Relaxed structures from a DFT study of interstitial H in amorphous In-Hf oxide (In:Hf = 5:1)

They can include metastable forms and reference structures, such as a clean host or a free molecule. Learned potentials proposed many of the starting structures, and made any amorphous part.

A periodic cell (HHf10In50O95, charge -1), relaxed in HSE06:
156
Lattice="12.5342 0 0 0 12.5342 0 0 0 12.5342" pbc="T T T"
In 2.418 11.35 0.035
O 11.784 1.748 0.089
In 11.569 9.301 0.144
O 9.34 0.157 0.189
In 8.222 7.77 0.175
O 12.234 11.282 0.25
O 11.716 4.956 0.36
O 10.48 7.393 0.376
O 3.465 9.387 0.38
Hf 5.324 10.01 0.436
In 8.39 10.929 0.38
In 1.56 5.012 0.65
In 5.551 0.711 0.796
O 0.75 8.365 0.802
O 8.217 5.844 1.04
O 1.473 0.447 1.071
O 4.174 11.722 1.152
O 4.226 2.288 1.317
O 5.865 8.208 1.401
O 10.143 3.059 1.649
O 8.534 9.28 1.681
In 8.94 1.372 1.924
In 4.219 6.979 1.878
O 7.15 0.288 1.984
O 1.006 3.319 1.967
O 3.28 5.023 2.003
In 11.159 6.02 2.04
In 5.21 3.919 2.158
Hf 12.5 11.806 2.213
O 10.87 0.403 2.44
O 0.798 6.175 2.381
O 11.642 9.948 2.447
In 2.447 1.722 2.472
In 11.838 2.271 2.58
O 1.649 10.53 2.643
O 7.307 3.441 2.668
Hf 0.881 8.546 2.793
O 5.674 10.482 2.813
Hf 8.028 5.337 2.94
O 5.759 5.833 2.906
O 2.919 8.103 3.036
In 3.628 11.002 3.229
O 11.436 7.625 3.302
In 6.733 8.713 3.303
In 9.892 9.14 3.377
O 0.717 0.715 3.533
O 9.979 5.017 3.451
In 1.851 4.864 3.623
O 3.618 0.49 3.754
O 8.271 7.351 3.763
In 6.938 11.983 3.925
O 8.471 1.067 4.013
O 2.555 3.02 4.181
O 8.244 10.248 4.151
O 5.135 3.474 4.405
O 11.517 2.322 4.723
In 7.193 2.779 4.804
O 5.414 7.867 4.872
O 0.995 8.383 4.91
O 5.975 1.033 4.993
O 7.329 5.057 4.977
In 5.202 5.542 5.061
Hf 3.977 1.899 5.211
O 3.048 5.909 5.166
In 3.102 8.127 5.17
O 3.727 10.235 5.222
O 0.286 5.077 5.293
In 11.858 7.188 5.342
O 11.134 11.878 5.255
In 10.746 4.134 5.423
O 10.443 9.061 5.412
Hf 0.195 0.632 5.509
In 9.826 0.973 5.529
O 9.035 2.955 5.909
In 8.202 6.679 5.891
O 6.577 11.032 5.936
O 2.03 1.228 6.043
O 10.195 6.085 5.954
O 0.983 11.341 5.969
In 8.669 10.215 6.258
In 5.627 9.271 6.516
In 11.906 10.107 6.514
In 1.896 4.63 6.614
In 2.904 11.551 6.624
O 3.566 3.331 6.847
O 4.275 0.6 6.934
O 7.601 8.385 6.864
O 8.577 12.435 6.891
In 6.404 0.339 7.066
O 6.71 2.557 7.149
O 5.34 5.515 7.172
O 3.789 8.368 7.209
O 11.471 1.016 7.291
O 11.846 7.674 7.359
O 10.654 4.026 7.731
O 10.124 10.318 7.813
O 8.324 5.771 7.92
In 2.545 1.85 8.029
In 8.537 3.471 7.985
In 10.511 6.111 8.107
O 1.071 3.367 8.242
O 2.019 5.939 8.213
In 5.334 3.676 8.279
O 0.535 9.871 8.256
In 3.994 6.567 8.355
H 1.47 0.512 8.463
O 5.765 10.129 8.452
In 9.901 12.382 8.542
O 3.056 11.308 8.708
In 11.671 2.48 8.823
In 0.723 7.859 8.854
In 7.564 7.367 9.119
O 6.277 0.138 9.193
O 9.517 1.859 9.208
In 3.941 9.497 9.286
O 4.08 2.241 9.397
O 12.156 6.004 9.409
O 8.18 9.346 9.446
O 5.418 7.588 9.534
In 0.911 11.439 9.566
O 7.158 3.513 9.69
O 9.804 7.342 9.717
O 2.633 7.961 9.768
Hf 10.188 9.408 9.771
In 1.251 4.72 9.918
O 4.37 4.906 9.867
O 11.174 11.269 9.933
In 4.357 0.165 9.988
Hf 6.841 10.706 10.124
O 0.028 0.801 10.217
O 8.48 11.978 10.165
In 7.666 1.459 10.482
O 12.12 3.461 10.645
O 11.895 8.409 10.66
O 4.779 10.639 10.877
O 9.825 4.97 11.099
O 7.31 6.542 11.111
O 1.63 10.21 11.074
O 2.743 0.457 11.223
In 5.206 6.316 11.241
Hf 11.29 6.375 11.236
In 4.351 3.21 11.347
O 5.684 1.577 11.46
O 0.996 6.181 11.523
O 2.256 3.573 11.608
In 7.746 4.546 11.635
In 11.053 12.526 11.62
In 1.144 1.749 11.744
O 9.748 9.776 11.732
In 2.132 8.162 11.803
O 6.972 9.292 11.82
O 8.629 2.681 11.99
Hf 10.62 3.366 12.187
O 6.562 11.634 12.228
O 5.685 4.486 12.428
O 3.603 6.713 12.419

A periodic cell (HHf10In50O95, charge -1), relaxed in r2SCAN:
156
Lattice="12.5342 0 0 0 12.5342 0 0 0 12.5342" pbc="T T T"
O 9.122 0.205 0.249
O 11.704 4.932 0.241
O 10.382 7.361 0.343
In 8.012 7.691 0.288
In 11.456 9.215 0.272
O 12.258 11.146 0.338
O 3.612 9.034 0.42
Hf 5.287 9.963 0.449
In 8.26 10.934 0.511
In 1.601 5.038 0.571
In 5.407 0.657 0.756
O 0.736 8.372 0.806
O 8.215 5.732 1.037
O 4.025 11.609 1.123
O 1.334 0.464 1.154
O 4.166 2.286 1.311
O 5.98 8.102 1.376
O 10.254 3.027 1.505
O 8.564 9.239 1.677
In 4.179 6.998 1.8
In 8.784 1.528 1.879
O 7.005 0.304 1.999
O 0.963 3.336 1.974
O 3.277 4.995 2.039
In 11.142 5.923 1.98
In 5.199 3.913 2.116
O 10.857 0.419 2.326
O 0.779 6.169 2.303
Hf 12.462 11.772 2.291
In 2.392 1.727 2.472
O 11.593 9.896 2.513
In 11.821 2.258 2.63
O 7.345 3.378 2.634
O 5.623 10.418 2.726
O 1.594 10.481 2.712
Hf 0.847 8.509 2.795
O 5.764 5.822 2.888
Hf 8.014 5.309 2.954
O 2.896 8.08 3.047
In 3.571 10.981 3.206
O 11.384 7.543 3.267
O 9.959 4.928 3.422
In 6.677 8.68 3.352
In 9.84 9.074 3.407
O 0.691 0.693 3.601
In 1.788 4.827 3.567
O 3.562 0.48 3.775
O 8.245 7.315 3.767
In 6.889 11.973 3.916
O 8.445 1.06 3.962
O 8.167 10.22 4.142
O 2.45 2.984 4.268
O 5.094 3.449 4.357
O 11.488 2.308 4.733
In 7.161 2.766 4.818
O 5.396 7.855 4.916
O 0.933 8.392 4.926
O 5.947 1.027 4.986
O 7.295 5.018 4.975
In 5.156 5.528 5.024
O 3.014 5.918 5.111
Hf 3.955 1.899 5.228
O 0.227 5.093 5.218
In 3.06 8.139 5.177
O 3.722 10.243 5.204
O 11.106 11.831 5.187
In 11.822 7.129 5.305
In 10.703 4.135 5.41
O 10.352 9.037 5.435
Hf 0.144 0.57 5.534
In 9.799 0.955 5.476
O 9.004 2.933 5.906
O 10.114 6.101 5.929
In 8.101 6.675 5.923
O 6.538 11.029 5.952
O 0.943 11.285 6
O 1.967 1.134 6.213
In 8.652 10.217 6.274
In 1.913 4.666 6.519
In 11.913 9.99 6.522
In 5.575 9.289 6.581
In 2.897 11.575 6.596
O 3.581 3.331 6.824
O 4.28 0.616 6.932
O 7.557 8.404 6.92
O 8.555 12.421 6.867
In 6.389 0.352 7.072
O 6.679 2.574 7.137
O 5.325 5.566 7.141
O 11.369 1.026 7.213
O 3.7 8.451 7.221
O 11.811 7.743 7.308
O 10.63 4.081 7.667
O 8.284 5.787 7.945
O 10.154 10.34 7.852
In 8.511 3.492 7.99
In 2.48 1.904 8.081
O 1.064 3.519 8.077
O 1.971 6.047 8.095
In 10.45 6.173 8.078
In 5.298 3.711 8.275
In 3.969 6.634 8.336
O 0.585 9.854 8.288
O 5.636 10.165 8.518
In 9.881 12.458 8.52
In 11.722 2.556 8.646
O 2.952 11.543 8.733
In 0.723 7.834 8.812
O 6.305 0.15 9.205
O 0.903 1.101 9.245
O 9.531 1.933 9.216
In 7.533 7.406 9.162
O 4.07 2.251 9.38
O 12.106 6.042 9.352
In 3.755 9.623 9.381
O 8.162 9.406 9.469
O 5.407 7.588 9.56
In 0.888 11.435 9.58
O 7.125 3.541 9.684
O 9.767 7.436 9.713
In 1.288 4.798 9.831
O 4.221 4.908 9.8
O 2.642 7.909 9.76
Hf 10.178 9.502 9.797
O 11.259 11.505 9.885
In 4.388 0.222 10.018
Hf 6.81 10.74 10.149
O 8.514 11.989 10.162
In 7.689 1.463 10.517
O 12.21 3.44 10.501
O 11.847 8.489 10.675
O 4.736 10.677 10.917
O 9.826 4.939 10.959
O 1.938 10.16 11.007
O 7.246 6.531 11.145
In 5.106 6.244 11.202
Hf 11.243 6.402 11.189
H 0.776 12.338 11.24
In 1.085 1.731 11.355
In 4.246 3.094 11.413
O 3.061 0.806 11.509
O 5.759 1.617 11.477
O 2.186 3.61 11.549
O 0.918 6.236 11.452
In 7.714 4.538 11.613
O 9.839 10.098 11.75
In 2.1 8.12 11.799
O 6.992 9.328 11.848
In 10.837 12.237 11.799
O 8.614 2.705 12.021
Hf 10.632 3.323 12.031
O 11.644 1.571 12.066
O 6.493 11.65 12.211
O 5.623 4.452 12.41
O 3.445 6.482 12.399
In 2.262 11.543 12.491

A periodic cell (HHf10In50O95, charge -1), relaxed in HSE06:
156
Lattice="12.5342 0 0 0 12.5342 0 0 0 12.5342" pbc="T T T"
O 9.196 0.127 0.268
O 11.707 4.907 0.266
In 7.972 7.69 0.308
In 11.47 9.184 0.275
O 12.27 11.097 0.343
O 10.407 7.336 0.365
O 3.461 9.337 0.44
In 8.3 10.874 0.422
Hf 5.272 10.017 0.47
In 1.512 4.96 0.59
In 5.483 0.709 0.75
O 0.744 8.33 0.812
O 8.175 5.753 1.053
O 1.418 0.33 1.18
O 4.109 11.711 1.163
O 4.191 2.289 1.314
O 5.912 8.163 1.402
O 10.243 2.967 1.52
O 8.574 9.228 1.66
In 4.19 6.957 1.842
In 8.888 1.397 1.915
O 0.968 3.265 1.945
O 7.038 0.359 2.014
O 3.244 4.987 1.962
In 11.134 5.937 1.991
In 5.191 3.91 2.127
O 10.902 0.387 2.336
O 0.749 6.106 2.327
Hf 12.517 11.733 2.283
In 2.415 1.685 2.441
O 11.604 9.873 2.514
In 11.837 2.229 2.638
O 7.304 3.423 2.675
Hf 0.853 8.492 2.805
O 1.604 10.445 2.784
O 5.632 10.451 2.767
O 5.723 5.82 2.898
Hf 7.998 5.32 2.97
O 2.894 8.032 3.037
In 3.58 11.007 3.205
O 11.385 7.541 3.287
O 9.947 4.937 3.406
In 6.664 8.708 3.37
In 9.843 9.078 3.407
O 0.689 0.676 3.605
In 1.817 4.814 3.568
O 3.554 0.478 3.794
O 8.226 7.341 3.766
In 6.896 11.984 3.907
O 8.467 1.046 3.983
O 8.172 10.23 4.134
O 2.473 2.969 4.201
O 5.094 3.466 4.375
O 11.476 2.312 4.729
In 7.157 2.775 4.798
O 5.385 7.871 4.916
O 0.96 8.35 4.918
O 5.958 1.037 4.972
O 7.285 5.063 4.991
In 5.157 5.534 5.046
O 3.016 5.905 5.102
Hf 3.95 1.915 5.216
O 0.241 5.081 5.231
In 3.076 8.143 5.162
O 3.699 10.251 5.196
O 11.082 11.845 5.228
In 11.846 7.124 5.31
In 10.699 4.14 5.395
O 10.351 9.05 5.437
Hf 0.126 0.566 5.534
In 9.789 0.974 5.517
O 8.987 2.959 5.889
O 10.132 6.102 5.918
In 8.135 6.702 5.916
O 6.531 11.024 5.957
O 0.916 11.291 6.062
O 1.953 1.142 6.2
In 8.636 10.231 6.261
In 1.906 4.704 6.545
In 11.867 10.017 6.542
In 5.572 9.287 6.596
In 2.89 11.6 6.558
O 3.541 3.338 6.808
O 4.272 0.625 6.903
O 7.559 8.418 6.897
O 8.535 12.432 6.872
In 6.375 0.363 7.047
O 6.664 2.587 7.133
O 5.276 5.548 7.149
O 11.35 1.044 7.216
O 3.701 8.436 7.201
O 11.834 7.705 7.309
O 10.615 4.086 7.654
O 10.113 10.355 7.846
O 8.302 5.808 7.932
In 8.493 3.512 7.965
In 2.455 1.919 8.055
O 1.05 3.534 8.085
O 1.986 6.042 8.138
In 10.472 6.165 8.073
In 5.277 3.711 8.263
In 3.974 6.654 8.351
O 0.436 9.844 8.353
O 5.609 10.13 8.537
In 9.837 12.458 8.534
In 11.702 2.568 8.629
O 2.928 11.545 8.688
In 0.719 7.831 8.835
O 6.266 0.141 9.168
O 0.899 1.101 9.217
O 9.493 1.939 9.166
In 7.567 7.409 9.168
O 4.041 2.259 9.357
O 12.115 6.032 9.374
In 3.715 9.671 9.389
O 5.46 7.537 9.53
O 8.175 9.409 9.488
In 0.866 11.456 9.564
O 7.123 3.557 9.666
O 9.789 7.427 9.691
In 1.273 4.78 9.847
O 4.246 4.896 9.824
O 2.647 7.935 9.761
Hf 10.21 9.485 9.78
O 11.219 11.531 9.885
In 4.371 0.242 9.991
Hf 6.793 10.74 10.142
O 8.455 12.022 10.165
In 7.662 1.494 10.458
O 12.183 3.412 10.491
O 11.859 8.452 10.697
O 1.925 10.18 10.936
O 4.733 10.716 10.913
O 9.834 4.94 11.006
In 5.158 6.242 11.184
Hf 11.256 6.387 11.21
O 7.284 6.529 11.151
H 0.721 12.325 11.242
In 1.097 1.7 11.313
O 5.737 1.62 11.44
In 4.257 3.13 11.379
O 3.028 0.755 11.468
O 2.184 3.584 11.536
O 0.966 6.201 11.48
In 7.729 4.531 11.617
O 9.867 10.051 11.72
In 2.127 8.151 11.816
In 10.917 12.236 11.817
O 6.963 9.321 11.851
O 8.627 2.687 11.966
O 11.697 1.575 12.12
Hf 10.63 3.296 12.051
O 6.511 11.639 12.239
O 5.636 4.45 12.397
O 3.589 6.688 12.395
In 2.379 11.465 12.478

A periodic cell (HHf10In50O95, charge -1), relaxed in r2SCAN:
156
Lattice="12.5342 0 0 0 12.5342 0 0 0 12.5342" pbc="T T T"
In 1.943 11.678 0.04
O 11.743 4.927 0.142
O 3.337 6.576 0.068
In 8.271 7.709 0.105
Hf 5.147 9.979 0.192
In 11.606 9.303 0.282
O 8.937 0.154 0.356
O 10.481 7.379 0.371
In 8.205 10.827 0.523
O 6.246 11.688 0.543
In 1.724 5.122 0.633
O 12.276 11.34 0.554
O 1.284 0.994 0.769
O 0.972 8.621 0.862
O 8.216 5.768 0.959
O 3.516 10.78 1.068
O 4.287 2.271 1.174
O 10.358 3.025 1.348
O 5.632 8.331 1.385
O 8.412 9.109 1.688
In 8.805 1.659 1.812
In 5.638 0.701 1.918
In 11.248 5.88 1.917
O 0.961 3.5 2.014
In 5.307 3.943 1.977
In 4.145 6.937 1.978
O 3.368 4.926 2.11
O 10.722 0.49 2.34
In 2.427 1.814 2.289
O 0.87 6.269 2.296
In 11.909 2.226 2.46
O 11.403 9.793 2.461
O 7.473 3.369 2.56
Hf 12.14 11.691 2.731
O 5.865 5.835 2.794
Hf 0.824 8.513 2.846
Hf 8.085 5.33 2.88
O 1.355 10.537 3.014
O 2.888 8.2 3.099
O 5.586 10.538 3.096
O 3.862 0.461 3.177
In 3.453 10.851 3.239
O 10.014 4.908 3.31
O 11.424 7.471 3.287
In 6.627 8.688 3.264
O 0.785 0.746 3.421
In 9.762 8.881 3.416
In 1.8 4.8 3.568
O 8.24 7.289 3.754
O 8.368 0.941 3.874
O 2.559 2.901 4.129
In 6.911 11.847 4.103
O 5.201 3.372 4.177
O 8.189 10.128 4.184
O 11.504 2.234 4.572
In 7.195 2.72 4.787
O 11.513 11.829 4.811
O 7.331 4.965 4.902
In 5.208 5.445 4.943
O 5.424 7.765 4.864
O 3.11 5.816 4.953
O 0.893 8.476 5.031
O 5.868 0.949 5.112
Hf 3.973 1.862 5.106
O 0.253 5.047 5.128
O 3.623 10.141 5.223
In 9.931 0.887 5.322
In 10.777 4.057 5.301
In 11.845 7.061 5.305
In 2.999 7.996 5.28
O 10.405 9.087 5.41
O 2.491 0.52 5.491
Hf 0.46 0.761 5.526
O 9.066 2.872 5.793
O 10.132 5.98 5.861
In 8.152 6.576 5.906
O 6.573 10.999 6.059
In 8.68 10.155 6.324
In 1.859 4.476 6.5
In 5.652 9.192 6.498
In 11.936 10.078 6.451
O 0.927 2.409 6.601
O 3.678 3.176 6.676
In 3.009 11.399 6.71
O 8.639 12.419 6.728
O 0.863 11.566 6.813
O 7.622 8.309 6.894
In 6.464 0.39 7.097
O 11.324 0.953 7.092
O 6.751 2.588 7.088
O 5.335 5.439 7.079
O 3.828 8.476 7.212
O 2.013 6.396 7.314
O 11.69 7.601 7.263
O 4.22 0.527 7.445
O 10.789 3.998 7.575
O 10.209 10.456 7.774
In 8.601 3.453 7.892
O 8.382 5.72 7.944
In 2.61 1.938 8.079
In 10.545 6.034 8.101
In 3.94 6.577 8.17
In 5.373 3.705 8.291
In 12.109 2.593 8.406
O 1.588 3.765 8.477
In 0.807 7.685 8.5
O 0.004 9.619 8.526
O 5.877 10.066 8.461
In 9.982 12.521 8.469
O 3.02 11.086 8.785
O 6.473 0.168 9.149
O 9.462 1.954 9.128
In 7.648 7.429 9.099
O 1.039 1.014 9.247
O 5.504 7.473 9.329
In 0.933 11.335 9.307
O 12.317 6.003 9.351
O 8.423 9.403 9.365
O 4.228 2.367 9.493
In 4.128 9.373 9.468
O 7.111 3.591 9.641
O 2.542 7.887 9.608
O 9.954 7.427 9.691
Hf 10.52 9.495 9.694
In 4.386 0.139 9.763
O 3.865 5.196 9.792
O 11.386 11.566 9.925
Hf 7.049 10.745 9.956
In 1.627 4.92 10.108
O 8.662 12.039 10.224
In 7.78 1.529 10.415
O 12.317 3.424 10.418
O 5.098 10.968 10.81
O 9.854 4.984 10.856
O 11.954 8.464 10.857
Hf 11.349 6.438 11.14
O 7.229 6.654 11.118
O 1.679 10.333 11.067
In 4.95 6.455 11.199
O 2.989 0.694 11.275
In 1.072 1.854 11.317
O 5.946 1.336 11.521
In 7.694 4.614 11.526
O 4.23 8.654 11.493
In 4.286 2.78 11.6
O 0.967 6.323 11.555
O 2.297 3.609 11.73
In 2.057 8.23 11.651
O 11.523 1.501 11.766
O 7.117 9.535 11.755
O 9.948 10.092 11.756
In 10.71 12.194 11.847
Hf 10.664 3.342 11.861
H 6.002 0.491 12.031
O 8.627 2.766 11.951
O 5.588 4.453 12.261

A periodic cell (HHf10In50O95, charge -1), relaxed in HSE06:
156
Lattice="12.5342 0 0 0 12.5342 0 0 0 12.5342" pbc="T T T"
In 1.958 11.688 0.043
O 3.345 6.578 0.058
In 8.255 7.701 0.135
O 11.74 4.941 0.15
Hf 5.146 9.984 0.184
In 11.601 9.31 0.306
O 8.95 0.145 0.381
O 10.463 7.381 0.38
In 8.199 10.831 0.52
O 6.242 11.689 0.544
In 1.721 5.122 0.621
O 12.285 11.342 0.571
O 1.316 0.998 0.738
O 0.963 8.6 0.85
O 8.185 5.771 0.969
O 3.523 10.8 1.074
O 4.293 2.278 1.169
O 10.345 3.015 1.35
O 5.638 8.351 1.401
O 8.415 9.12 1.687
In 8.818 1.642 1.837
In 5.647 0.706 1.917
In 11.25 5.908 1.913
In 4.165 6.933 1.95
O 0.959 3.497 2.013
In 5.307 3.942 1.974
O 3.369 4.934 2.091
O 10.744 0.511 2.319
In 2.418 1.826 2.263
O 0.867 6.254 2.293
In 11.901 2.249 2.478
O 11.397 9.803 2.468
O 7.48 3.373 2.578
Hf 12.135 11.703 2.749
O 5.854 5.822 2.794
Hf 0.846 8.522 2.84
Hf 8.082 5.332 2.887
O 2.918 8.202 3.048
O 1.359 10.538 3.018
O 5.584 10.565 3.122
O 3.847 0.481 3.179
In 3.455 10.876 3.237
O 10.023 4.934 3.301
O 11.434 7.489 3.295
In 6.632 8.719 3.267
O 0.788 0.757 3.425
In 9.767 8.893 3.43
In 1.823 4.812 3.559
O 8.243 7.306 3.752
O 8.364 0.942 3.891
O 2.574 2.914 4.091
In 6.906 11.855 4.126
O 5.215 3.378 4.185
O 8.176 10.134 4.179
O 11.483 2.249 4.573
In 7.191 2.721 4.79
O 11.476 11.888 4.787
O 7.335 4.994 4.912
In 5.215 5.443 4.946
O 5.431 7.789 4.852
O 3.123 5.823 4.961
O 0.971 8.385 4.977
O 5.856 0.946 5.133
Hf 3.959 1.86 5.058
O 0.281 5.016 5.125
In 3.078 8.015 5.206
O 3.607 10.167 5.216
In 9.922 0.9 5.338
In 10.772 4.061 5.306
In 11.932 7.006 5.268
O 10.389 9.149 5.417
Hf 0.438 0.748 5.533
O 2.484 0.539 5.55
O 9.058 2.892 5.79
O 10.175 6.002 5.85
In 8.194 6.597 5.89
O 6.574 10.994 6.076
In 8.675 10.174 6.319
In 1.865 4.438 6.516
In 5.669 9.18 6.519
In 11.895 10.027 6.534
O 0.906 2.407 6.595
O 3.663 3.131 6.663
In 2.97 11.381 6.719
O 8.64 12.413 6.725
O 0.825 11.505 6.75
O 7.635 8.315 6.88
In 6.454 0.385 7.104
O 11.315 0.955 7.108
O 6.763 2.573 7.084
O 5.312 5.394 7.077
O 11.764 7.622 7.195
O 3.841 8.425 7.166
O 2.012 6.293 7.423
O 4.199 0.464 7.527
O 10.789 4.013 7.574
O 10.175 10.452 7.812
In 8.604 3.467 7.887
O 8.411 5.742 7.922
In 2.608 1.905 8.069
In 10.574 6.066 8.067
In 3.953 6.56 8.159
In 5.382 3.671 8.272
In 12.114 2.599 8.394
O 1.584 3.709 8.495
In 0.823 7.68 8.498
O 5.859 10.045 8.473
In 9.972 12.52 8.479
O 12.512 9.604 8.58
O 2.969 11.024 8.775
O 6.464 0.161 9.146
O 9.42 1.941 9.094
In 7.658 7.413 9.104
O 1.041 0.981 9.238
O 12.31 6.023 9.341
O 5.513 7.447 9.321
O 8.401 9.377 9.409
In 0.919 11.311 9.357
O 4.231 2.381 9.485
In 4.124 9.362 9.47
O 7.115 3.61 9.617
O 9.977 7.433 9.648
O 2.534 7.923 9.608
Hf 10.494 9.509 9.741
In 4.376 0.129 9.75
O 3.836 5.223 9.804
O 11.371 11.579 9.948
Hf 7.037 10.742 9.962
In 1.639 4.923 10.079
O 8.639 12.036 10.22
In 7.772 1.536 10.395
O 12.294 3.414 10.402
O 5.087 10.971 10.803
O 9.85 5.005 10.885
O 11.917 8.47 10.897
Hf 11.35 6.445 11.14
O 7.236 6.659 11.126
O 1.668 10.335 11.101
O 2.992 0.696 11.245
In 4.945 6.444 11.183
In 1.07 1.86 11.292
O 5.954 1.352 11.513
In 7.692 4.616 11.516
O 0.976 6.309 11.532
O 4.231 8.653 11.491
In 4.28 2.779 11.591
O 2.289 3.608 11.716
In 2.061 8.223 11.654
O 11.534 1.511 11.773
O 7.106 9.547 11.768
O 9.949 10.117 11.787
O 8.633 2.777 11.908
Hf 10.662 3.35 11.868
In 10.731 12.208 11.888
H 6.002 0.511 12.019
O 5.587 4.449 12.245

A periodic cell (Hf10In50O95), relaxed in r2SCAN:
155
Lattice="12.5342 0 0 0 12.5342 0 0 0 12.5342" pbc="T T T"
O 3.361 6.585 0.047
O 11.75 4.981 0.131
In 1.846 11.63 0.065
O 8.845 0.31 0.192
O 10.417 7.365 0.415
In 8.136 7.732 0.353
In 11.497 9.272 0.376
In 4.871 0.482 0.481
O 12.297 11.29 0.506
In 1.656 5.113 0.613
Hf 5.3 9.982 0.621
In 8.335 10.963 0.699
O 1.238 1.006 0.795
O 0.934 8.647 0.845
O 4.171 2.388 1.039
O 8.224 5.755 1.067
O 3.645 11.213 1.075
O 10.403 3.112 1.351
O 5.888 8.13 1.435
O 6.48 11.894 1.403
In 8.833 1.768 1.694
O 8.557 9.204 1.753
In 11.162 5.862 1.931
In 4.219 6.839 1.947
O 0.952 3.511 2.008
In 5.274 3.839 2.049
O 10.718 0.436 2.128
O 3.341 4.898 2.094
In 2.425 1.86 2.29
O 0.824 6.254 2.302
In 11.928 2.176 2.389
O 7.42 3.313 2.517
O 11.395 9.779 2.505
Hf 12.118 11.677 2.719
Hf 0.852 8.462 2.838
O 5.821 5.74 2.912
O 5.325 10.246 2.924
O 1.363 10.529 2.906
Hf 8.033 5.283 2.964
O 2.93 8.12 2.982
O 3.927 0.58 3.159
O 11.379 7.462 3.316
In 3.343 11.089 3.302
O 0.747 0.727 3.386
O 9.969 4.884 3.374
In 6.529 8.606 3.514
In 9.725 8.894 3.493
O 8.291 0.889 3.626
In 1.808 4.78 3.582
In 6.689 11.858 3.626
O 8.2 7.274 3.829
O 2.545 2.873 4.161
O 5.191 3.28 4.217
O 7.946 10.183 4.155
O 11.444 2.185 4.51
O 11.418 11.855 4.721
In 7.169 2.622 4.755
O 1.002 8.341 4.926
O 5.924 0.775 4.957
O 7.313 4.909 4.976
In 5.154 5.342 5.03
Hf 3.961 1.702 5.074
O 3.048 5.803 5.057
O 5.391 7.698 5.06
In 9.848 0.83 5.2
O 0.275 4.958 5.174
In 11.969 6.94 5.247
In 3.146 8.049 5.155
O 3.555 10.175 5.168
O 2.384 0.35 5.34
In 10.749 4.005 5.308
Hf 0.384 0.694 5.499
O 10.227 9.208 5.466
O 9.035 2.79 5.74
O 10.171 6.009 5.877
In 8.138 6.542 5.972
In 8.523 10.212 6.318
O 6.451 10.816 6.319
In 1.901 4.43 6.537
O 0.924 2.29 6.579
O 3.662 3.169 6.641
In 11.803 9.953 6.625
O 8.589 12.412 6.644
In 2.965 11.363 6.697
O 0.77 11.469 6.844
In 5.613 9.057 6.948
In 6.414 0.293 7.028
O 6.73 2.5 7.036
O 7.614 8.261 7.04
O 4.209 0.615 7.058
O 11.263 0.926 7.092
O 5.307 5.436 7.134
O 11.86 7.692 7.139
O 3.659 8.43 7.206
O 10.775 3.979 7.547
O 2.014 6.124 7.808
In 8.569 3.432 7.88
O 10.069 10.432 7.876
In 2.579 1.847 7.997
O 8.42 5.664 7.96
In 10.585 6.07 8.032
In 5.353 3.635 8.192
In 3.981 6.609 8.299
In 12.084 2.557 8.398
In 9.885 0.014 8.45
O 1.519 3.621 8.48
In 0.86 7.739 8.561
O 12.49 9.617 8.675
O 3.017 11.424 8.81
O 5.585 10.056 8.898
O 6.374 0.158 9.133
O 9.378 1.968 9.159
In 7.734 7.389 9.178
O 1.036 1.024 9.329
O 12.255 6.089 9.336
In 0.852 11.414 9.276
O 4.114 2.374 9.402
O 5.599 7.398 9.355
O 7.043 3.623 9.637
O 9.958 7.489 9.568
O 8.296 9.405 9.626
O 2.626 7.97 9.719
Hf 10.397 9.575 9.811
In 4.458 0.338 9.948
In 3.792 9.738 9.898
O 11.332 11.632 9.944
In 1.578 4.959 9.975
O 3.948 5.137 9.964
Hf 6.972 10.808 10.163
O 8.577 12.071 10.175
O 12.253 3.467 10.395
In 7.69 1.572 10.488
O 9.815 5.061 10.876
O 11.83 8.515 10.943
O 1.875 10.315 10.993
Hf 11.313 6.497 11.145
O 7.287 6.766 11.233
In 5.035 6.584 11.25
In 1.103 1.902 11.353
In 4.355 3.297 11.382
O 5.271 11.369 11.377
O 3.032 0.625 11.467
O 5.776 1.623 11.476
O 0.955 6.33 11.5
In 7.706 4.688 11.555
O 2.257 3.671 11.662
O 11.551 1.572 11.818
Hf 10.675 3.411 11.833
In 2.071 8.157 11.761
O 4.268 8.865 11.808
O 9.923 10.228 11.847
In 10.741 12.276 11.891
O 8.615 2.841 11.985
O 7.075 9.746 12.052
O 5.657 4.669 12.367
